Computed values

* VTaO5 in Pnma, point defect Pb_V, 1 out of 4: DFT-r2SCAN calculated gap between filled and empty levels 0.939 eV
* rhombohedral perovskite AlBiO3, point defect Cu_Al, 1 out of 8: DFT-r2SCAN lattice constant a 5.390 Å, lattice constant c 13.35 Å, mean distance from the doped site to its 6 nearest neighbours 1.990 Å, change in volume per atom 0.937 %
* Nb2S9 in P-1: rVV10 shear modulus (Hill average) 11.77 GPa, Young's modulus (Hill average) 30.28 GPa, Poisson's ratio (Hill average) 0.286
* Ag5Zr in C2/m: MACE-MPA-0 (machine-learned potential) formation energy 0.0 eV per atom